First-principles data

* W(110) (clean surface), surface W atom (bonded to H and 10 W, and to Si of the adsorbate; level with the adsorbate-free surface's top heavy atom; one of 3 alike) beside the adsorbed product of the step SiH4 → SiH3* + H*, adsorbate coverage of 0.88 per nm²: RPBE ΔSCF on r²SCAN+rVV10 geometries (remark: its lab check passed, but had no case like this; the product may have lower forms) W 4f7/2 BE (vs. EF, one-point calibration to experiment) 31.11 eV, ΔBE(W 4f7/2) vs. the substrate peak -0.28 eV